DFT results

compound	system	functional	remark	result
TiN(001)–amorphous Al2O3–TiN(001) junction with O added at an areal density of 5.2 nm⁻²	O atom (bonded to 2 Al at 1.73 to 1.75 Å with an angle of 145°; 4.1 Å into the amorphous Al2O3 from the electrode's outer plane) in a stack	LAK ΔSCF on r2SCAN geometries	atoms' shifts narrowly missed their lab check; one small model of the interface; the stack has a lower, rebuilt form; the shift's zero is unsure by a few tenths of an eV	core-level O 1s binding-energy shift (relative to the mean line 3 to 5.5 Å from the metal in the amorphous Al2O3) -1.11 eV
melt-quenched amorphous InGaZnO4 (quench rate 270 K/ps)	O atom (neighbours Ga at 1.83 Å (which has 5 O), Zn at 1.90 Å (4 O), Zn at 1.94 Å (4 O); 3.6 Å from the defect) at an O vacancy holding one H (charge +1; as H on metal; the missing O was bonded to 2 In and 2 Ga; nearest metals Ga at 1.9 Å, In at 2.2 Å, Ga at 2.6 Å, In at 2.8 Å and In at 3.5 Å)	HSE06 ΔSCF on r2SCAN geometries	not checked against measurements; a learned potential made the glass; without the cell's charged background, about 0.2 eV higher per unit of positive charge	core-level O 1s binding-energy shift (relative to its element's mean in the defect-free film) -0.79 eV
SiO2 on Si(001) (model 2)	O atom (bonded to 2 Si at 1.66 to 1.69 Å with an angle of 137°; 1.7 Å from the defect's centre; 1.3 Å into the Si from the interface) at a Si dangling bond (backed by two O and one Si) (charge +1; at the interface) in a stack	HSE06 ΔSCF	atoms' shifts narrowly missed their lab check; one small model of the interface; the defect has rebonded away from its first site	core-level O 1s binding-energy shift (relative to the same atom without the defect) 0.65 eV
CH3-terminated amorphous SiO2 (4.1 Si-CH3 nm⁻²)	O atom (in C5H10O2; bonded to C, and to Si of the surface) of reacted tBuCOOH (turned into C6H13O2 (with CH3 from the slab, on Si)), surface coverage 0.69 nm⁻²	r2SCAN ΔSCF on r2SCAN+rVV10 geometries	not checked against measurements; one small patch, and a learned potential made the glass; other products may be lower	core-level O 1s binding-energy shift (relative to O bonded to C in gaseous tBuCOOH) -1.05 eV; initial-state part of the O 1s shift (relative to O bonded to C in gaseous tBuCOOH) 0.10 eV; final-state (screening) part of the O 1s shift (relative to O bonded to C in gaseous tBuCOOH) -1.15 eV
amorphous SiO2 on rutile SnO2(101)	O atom (bonded to 2 Si at 1.63 to 1.65 Å with an angle of 146°; 0.3 Å into the amorphous SiO2 from the interface) in a stack	PBEsol ΔSCF on HSE06 geometries	atoms' shifts narrowly missed their lab check; one small model of the interface; includes this model's interface dipole	core-level O 1s binding-energy shift (relative to the mean line inside the rutile SnO2) 1.31 eV; initial-state part of the O 1s shift (relative to the mean line inside the rutile SnO2) 0.07 eV; final-state (screening) part of the O 1s shift (relative to the mean line inside the rutile SnO2) 1.24 eV
amorphous In-Ga-Zn oxide (In:Ga:Zn = 2:1:1)	O atom (neighbours Ga at 1.89 Å (which has 4 O), In at 2.07 Å (4 O), In at 2.30 Å (6 O); 2.07 Å from the defect) at an O vacancy (charge +2; the missing O was bonded to 4 In; nearest metals In at 2.1 Å, In at 2.2 Å, In at 2.6 Å, In at 2.9 Å and In at 3.5 Å)	LAK ΔSCF on r2SCAN geometries	not checked against measurements; a learned potential made the glass; without the cell's charged background, about 0.2 eV higher per unit of positive charge	core-level O 1s binding-energy shift (relative to its element's mean in the defect-free film) 0.50 eV
orthorhombic Hf0.5Zr0.5O2 slab between the (111) surfaces of two TiN electrodes, with a further 5.6 O atoms per square nanometre	O atom (bonded to 2 Zr at 2.13 to 2.16 Å and 2 Hf at 2.17 to 2.22 Å; 2.9 Å from the defect's centre; 4.3 Å into the orthorhombic Hf0.5Zr0.5O2 from the electrode's outer plane that the polarization points towards) at C on O's site (1.4 Å outside the electrode's outer plane that the polarization points towards) in a stack	LAK ΔSCF on r2SCAN geometries	atoms' shifts narrowly missed their lab check; one small model of the interface; the oxide has a head-to-head domain wall; the shift's zero is unsure by a few tenths of an eV	core-level O 1s binding-energy shift (relative to the mean line 3 to 5.5 Å from the metal in the orthorhombic Hf0.5Zr0.5O2 without the defect) -0.16 eV
zinc oxide	F atom occupying an O lattice site (F_O), charge +1, atom: O with 4 Zn at 1.93 to 1.99 Å, 3.2 Å from the defect	HSE06 ΔSCF on r2SCAN geometries	such values missed their lab check	core-level O 1s binding-energy shift (relative to the perfect crystal) 0.56 eV
Si0.5Ge0.5(100) with every Si–Ge dimer saturated by OH (on Si) and H (on Ge), adjacent dimers in a row oppositely oriented	O atom (in C2H4O2; bonded to C, and to Si of the surface) of reacted acetic acid (inserted into a surface Ge-Si bond), surface coverage 0.82 nm⁻²	PBEsol ΔSCF on r2SCAN+rVV10 geometries	not checked against measurements; one random arrangement of the alloy; other products may be lower	core-level O 1s binding-energy shift (relative to O bonded to C in gaseous AcOH) -1.93 eV
bare hexagonal La2O3(0001)	surface O atom (bonded to 4 La; 1.0 Å below the adsorbate-free surface's top heavy atom) beside the adsorbed product of the step SiMe3(NMe2) → SiMe3* + NMe2*, coverage 0.83 per nm²	HSE06 ΔSCF on r2SCAN+rVV10 geometries	its lab check passed, but had no case like this; the substrate's O line converged slowly; the product may have lower forms; a little less sure, as it converged slowly	core-level O 1s binding-energy shift (relative to the substrate's own line) -0.18 eV
amorphous phase of In-Ga-Zn-O with 1:1:2 cation stoichiometry	O atom (neighbours Zn at 1.96 Å (which has 4 O), Zn at 1.98 Å (4 O), Zn at 2.01 Å (4 O), In at 2.20 Å (6 O); 2.57 Å from the defect) at an O vacancy (charge 0; the missing O was bonded to 1 Ga and 3 Zn; nearest metals Ga at 1.4 Å, Zn at 1.7 Å, Zn at 2.0 Å, Zn at 2.2 Å and In at 2.9 Å)	HSE06 ΔSCF on r2SCAN geometries	not checked against measurements; a learned potential made the glass	core-level O 1s binding-energy shift (relative to its element's mean in the defect-free film) -0.19 eV
clean Pt(111) surface	O atom (in ClMoO2; bonded to Mo) of the adsorbed product of the step MoO2Cl2 → MoO2Cl* + Cl*, surface coverage 0.94 nm⁻²	PBEsol ΔSCF on r2SCAN+rVV10 geometries	not checked against measurements; the program warned about the relaxation's electronic state; the product may have lower forms	core-level O 1s binding-energy shift (relative to O bonded to Mo in gaseous MoO2Cl2, after adding the adsorbate-free surface's work function) -2.79 eV
bare Cu(111)	O atom (bonded to C; one of 2 alike) of intact adsorbed CoCp(CO)2, coverage 1.14 per nm²	r2SCAN ΔSCF on r2SCAN+rVV10 geometries	not checked against measurements	core-level O 1s binding-energy shift (relative to O bonded to C in gaseous CoCp(CO)2, after adding the adsorbate-free surface's work function) -2.48 eV; initial-state part of the O 1s shift (relative to O bonded to C in gaseous CoCp(CO)2, after adding the adsorbate-free surface's work function) 0.52 eV; final-state (screening) part of the O 1s shift (relative to O bonded to C in gaseous CoCp(CO)2, after adding the adsorbate-free surface's work function) -3.00 eV
pristine TiN (100) facet	O atom (in C5H9O2; bonded to C, and to Ti of the surface; one of 2 alike) of reacted tBuCOOH (split into C5H9O2 (on Ti) and H (on Ti)), surface coverage 0.86 nm⁻²	r2SCAN ΔSCF on r2SCAN+rVV10 geometries	not checked against measurements; other products may be lower	core-level O 1s binding-energy shift (relative to O bonded to C in gaseous tBuCOOH, after adding the adsorbate-free surface's work function) -3.11 eV; initial-state part of the O 1s shift (relative to O bonded to C in gaseous tBuCOOH, after adding the adsorbate-free surface's work function) -0.38 eV; final-state (screening) part of the O 1s shift (relative to O bonded to C in gaseous tBuCOOH, after adding the adsorbate-free surface's work function) -2.73 eV
monoclinic HfO2(010) sandwiched between TiN(001) electrodes with an excess of 3.7 O atoms/nm²	O atom (bonded to 3 Hf at 2.00 to 2.13 Å; 2.8 Å from the defect's centre; 4.2 Å into the monoclinic HfO2(010) from the electrode's outer plane) at F on O's site (2.0 Å into the monoclinic HfO2(010) from the electrode's outer plane) in a stack	r2SCAN ΔSCF	atoms' shifts narrowly missed their lab check; one small model of the interface; the shift's zero is unsure by a few tenths of an eV	core-level O 1s binding-energy shift (relative to the mean line 3 to 5.5 Å from the metal in the monoclinic HfO2(010) without the defect) -0.05 eV
Al2O3 on GaN(0001)	O atom (bonded to 3 Al at 1.77 to 2.08 Å; 3.0 Å from the defect's centre; 3.4 Å into the amorphous Al2O3 from the interface at the Ga face (0001) of GaN) at an O vacancy (charge +2; 0.8 Å into the amorphous Al2O3 from the interface at the Ga face (0001) of GaN) in a stack	PBEsol ΔSCF on HSE06 geometries	atoms' shifts narrowly missed their lab check; one small model of the interface; the glass has partly ordered; includes a wider rearrangement of the stack	core-level O 1s binding-energy shift (relative to the same atom without the defect) 0.89 eV; initial-state part of the O 1s shift (relative to the same atom without the defect) 1.11 eV; final-state (screening) part of the O 1s shift (relative to the same atom without the defect) -0.22 eV